{"formula": "polar o-Hf0.5Zr0.5O2 co-doped on the cation sublattice with Al (3.12%) and P (3.12%)", "case": "σ = 0, one Hf15Zr15AlPO64 SQS supercell, coherent polarization reversal with polar/spacer layer exchange", "xc": "r²SCAN+rVV10", "remark": "not checked against measurements; the band's highest image may be no saddle; another path to the same state is lower", "activation barrier for ferroelectric switching [meV per formula unit]": 85.0}